{"formula": "AlN", "sg": "#186", "case": "oxygen on the nitrogen site at the undissociated basal-plane screw dislocation, Burgers vector 1/3⟨11-20⟩, line along ⟨11-20⟩, core structure: shuffle set, in the middle of a six-membered ring, one defect per 12.4 Å of line", "xc": "HSE06 on r2SCAN geometries", "remark": "the same calculation in r2SCAN missed its lab check in Si", "defect–dislocation interaction energy, attraction counted as positive, Fermi energy 0.27 eV above the valence band edge [eV]": 0.59, "defect–dislocation interaction energy, attraction counted as positive, Fermi energy 5.28 eV above the valence band edge [eV]": 2.82}
{"formula": "reaction Cu(hfac)(cod)* → Cu(cod)* + hfac* on Al-terminated θ-CuAl2(001) precovered with 1.6 hfac per nm²", "case": "1.83 nm² cell, cod: 1,5-cyclooctadiene, hfac: hexafluoroacetylacetonate", "xc": "harmonic transition-state theory on optB88-vdW//rev-vdW-DF2", "remark": "the same calculation in rev-vdW-DF2 missed its lab check on clean surfaces' barriers; the surface itself rearranges; the layer rearranges into a higher form than its reference, and a lower one may exist; an adsorbed state may be short-lived; it may split as it lands; the barrier may be far too high, as the path may not begin at the reactant's lowest pose; may be too fast, as any rise to the separated fragments isn't counted", "base-10 logarithm of the forward reaction rate constant in s⁻¹ at 200 °C": 2.5, "base-10 logarithm of the forward reaction rate constant in s⁻¹ at 300 °C": 4.5, "base-10 logarithm of the forward reaction rate constant in s⁻¹ at 400 °C": 5.8}
{"formula": "zinc-blende CdS", "sg": "F-43m", "case": "interstitial Mn, in the growth that favours it most, with chemical potentials relative to the elements of -0.77 eV for Mn", "xc": "r2SCAN with HSE06 band edges", "remark": "a lower state may be missing; not checked against measurements", "formation energy E_f of the defect with charge +2 for a Fermi level at the top of the valence band [eV]": -1.99, "E_form (EF at midgap) [eV]": 0.12}
{"formula": "breaking of the Si-Ge bond in a cluster model of SiGe, SiF₃-Ge(GeH₃)₃, on reaction with OH⁻ in the aqueous phase", "case": "plus 3 explicit H2O, etchant conc. 1 M, proceeding associatively", "xc": "ωB97M-V/SMD//B3LYP-D4", "remark": "this method missed its lab check", "ΔG(INT1, adduct) at 25 °C relative to separated reactants [kJ mol⁻¹]": -67.3, "ΔG of TS2 vs. separated reactants (Si–Ge cleavage, 25 °C) [kJ mol⁻¹]": -46.2, "Gibbs free energy of the second intermediate (bond cleaved, new group on the central atom) relative to the separated reactants at 25 °C [kJ mol⁻¹]": -49.8, "G(TS3, Si-O forming) − G(separated reactants) at 25 °C [kJ mol⁻¹]": -47.5, "Gibbs free energy change ΔG from the free reactants to the 3rd intermediate (bond broken, central atom bearing a new group) at 25 °C [kJ mol⁻¹]": -60.1, "Gibbs free energy of the fourth transition state (H transfer) relative to the separated reactants at 25 °C [kJ mol⁻¹]": -49.0}
{"formula": "C", "sg": "Fd-3m", "case": "Be on C's site next to Mg on C's site, charge -2", "xc": "DFT-r2SCAN", "remark": "such values missed their lab check; one k-point can split like atoms by about 0.3 eV", "C 1s core-electron binding energy shift ΔCEBE referenced to defect-free bulk (initial-state model, mean of 3 atoms at a distance of 1.7 Å from the defect centre) [eV]": -3.12, "C 1s core-electron binding energy shift ΔCEBE referenced to defect-free bulk (initial-state model, mean of 3 atoms at a distance of 2.6 Å from the defect centre) [eV]": -4.77, "C 1s core-electron binding energy shift ΔCEBE referenced to defect-free bulk (initial-state model, mean of 3 atoms at a distance of 2.7 Å from the defect centre) [eV]": -0.75, "C 1s core-electron binding energy shift ΔCEBE referenced to defect-free bulk (initial-state model, mean of 3 atoms at a distance of 2.9 Å from the defect centre) [eV]": -1.82, "C 1s core-electron binding energy shift ΔCEBE referenced to defect-free bulk (initial-state model, mean of 3 atoms at a distance of 3.1 Å from the defect centre) [eV]": -0.71}
{"formula": "amorphous In-Ga-Zn-O (In:Ga:Zn = 1:3:6)", "case": "O atom (bonded to 1 In, 1 Ga and 2 Zn; to 1 In, 1 Ga and 1 Zn without the defect; 3.36 Å from the defect) at interstitial H (charge -1; as H on metal; nearest metals Zn at 1.7 Å, Ga at 1.9 Å, Ga at 2.8 Å, In at 2.8 Å and Zn at 2.9 Å)", "xc": "HSE06 on r2SCAN geometries", "remark": "such values missed their lab check; a learned potential made the glass; usually not the lowest form at this charge", "NQCC C_Q for ¹⁷O [MHz]": 3.52}
{"formula": "amorphous Ga-Zn oxide (Ga:Zn = 1:2)", "case": "O atom (bonded to 1 Ga and 3 Zn; 3.19 Å from the defect) at an O vacancy (charge 0; the missing O was bonded to 4 Zn; nearest metals Zn at 1.7 Å, Zn at 1.8 Å, Zn at 2.0 Å, Zn at 3.1 Å and Zn at 3.3 Å)", "xc": "LAK on r2SCAN geometries", "remark": "such values missed their lab check; a learned potential made the glass", "NQCC C_Q for ¹⁷O [MHz]": -2.79}
{"formula": "CoSi", "sg": "#198", "case": "unsupported 3.07-nm-thick nanosheet with (100) faces, made, 56 atomic layers thick, Co/Si termination on both sides, each cut 1.32 Å above the adjacent Co/Si layer, at 300 K, current ∥ the less conductive in-plane <100> axis, atomic-sphere projection", "xc": "DFT-r2SCAN", "remark": "magnetic here, unlike the bulk, perhaps spuriously; functionals differ widely on its moments", "fraction of the ballistic conductance carried by layer 31 from the top (Co) [%]": 1.7, "fraction of the ballistic conductance carried by layer 32 from the top (Si) [%]": 0.1, "fraction of the ballistic conductance carried by layer 33 from the top (Si) [%]": 0.1, "fraction of the ballistic conductance carried by layer 34 from the top (Co) [%]": 1.7, "fraction of the ballistic conductance carried by layer 35 from the top (Co) [%]": 1.8, "fraction of the ballistic conductance carried by layer 36 from the top (Si) [%]": 0.1}
{"formula": "reaction Si3H8* + Cl* → SiH3SiH2SiH2* + HCl* on Ru/Si-terminated CsCl-type RuSi(110) precovered with 7.2 Cl per nm²", "case": "0.97 nm² of surface per periodic cell", "xc": "rev-vdW-DF2", "remark": "not checked against measurements; the surface itself rearranges; the layer rearranges into a higher form than its reference, and a lower one may exist; it may split as it lands; an adsorbed state may be short-lived", "reaction energy at infinite separation of the adsorbed species [eV]": 0.99}
{"formula": "pristine NiSi(010) in the Pnma setting with b as the smallest lattice parameter", "case": "C atom (bonded to 3 H and Si; one of 3 alike) of intact adsorbed SiMe3(OH), coverage = 0.89/nm2", "xc": "r2SCAN ΔSCF on r2SCAN+rVV10 geometries", "remark": "not checked against measurements; the thin slab distorts; the surface is metastable, as it has a lower form; the hole is probably overscreened in this small cell", "core-level C 1s binding-energy shift (relative to C bonded to 3 H and Si in gaseous SiMe3(OH), after adding the adsorbate-free surface's work function) [eV]": -0.42, "final-state (screening) part of the C 1s shift (relative to C bonded to 3 H and Si in gaseous SiMe3(OH), after adding the adsorbate-free surface's work function) [eV]": -1.86}
{"formula": "an O vacancy near the interface of Al2O3 on Al0.25Ga0.75N(0001)", "case": "3.1 Å into the amorphous Al2O3 from interface 1, the Ga face, (0001), of Al0.25Ga0.75N against Al2O3, at a site bonded to 3 Al", "xc": "DFT-HSE06", "remark": "one site in one model; this method missed its lab check", "isotropic part of the 27Al hyperfine tensor at the atom with the largest spin, charge state +1 [MHz]": 734.5}
{"formula": "zero-bias junction of FE HfO₂(001) (Pca2_1) with Ti-terminated TiN(111) on both sides", "case": "8 cation planes thick, rock-salt TiN strained to fit the film, abrupt single-domain model, polarization counted from cubic fluorite, polarized from bottom to top, with one O moved from the film's outermost layer into the electrode at the top interface, one per 79 Å², neutral cell", "xc": "r2SCAN+rVV10", "remark": "not checked against measurements; an electrode reconstructed; the defect may be spread over several sites", "defect-to-bottom-electrode electron transfer (Bader, electrode atoms only)": 0.09, "net electrons gained by the top electrode's host atoms from the defect (QTAIM)": -0.20, "Bader partial charge of the migrated O [e]": -1.47, "moved O depth into the electrode from its first metal plane [angstrom]": 1.19}
{"formula": "free-standing brookite TiO₂(210) slab with 4 cation layers", "case": "indexing cell 9.2 Å × 5.4 Å × 5.1 Å, H₂O uptake of 7 per 73 Å² per side", "xc": "LDA on r2SCAN+rVV10 geometries", "remark": "the same calculation in r2SCAN+rVV10 missed its lab check", "surface formation energy (mean of both faces, relative to the crystal and free H2O at 0 K) [J m⁻²]": -1.03, "average adsorption energy E_ads per H₂O molecule, referenced to the clean slab (negative if favourable) [eV]": -1.298}
{"formula": "reaction RhO(Cp)* → RhO* + (Cp)* on Rh(100)", "xc": "r2SCAN+rVV10//rev-vdW-DF2", "remark": "the same calculation in rev-vdW-DF2 missed its lab check; a bond is so stretched that an adsorbate may be little more than its pieces", "activation energy (Ea) relative to the adsorbed reactant state [eV]": 0.59}
{"formula": "antimonselite (Sb₂Se₃)", "case": "W in an interstitial position", "xc": "DFT-HSE06", "remark": "a lower state may be missing; spin-orbit coupling matters here, and is left out; less sure for a partly filled d or f shell; a charge may not be stable; an unsure finite-size correction; this method missed its lab check", "(+6/+5) defect level above the top of the valence band [eV]": 0.12, "(+6/+5) defect level below the bottom of the conduction band [eV]": 1.32}
{"formula": "amorphous In-Ga-Zn oxide (In:Ga:Zn = 1:4:1)", "case": "O atom (bonded to 3 Ga; 3.23 Å from the defect) at interstitial H (charge +1; as a hydroxyl; nearest metals Ga at 2.3 Å, Ga at 2.6 Å, In at 2.7 Å, Zn at 3.0 Å and Ga at 3.2 Å)", "xc": "DFT-r2SCAN", "remark": "such values missed their lab check; a learned potential made the glass", "NQCC C_Q for ¹⁷O [MHz]": 7.17, "quadrupolar asymmetry parameter ηQ": 0.09}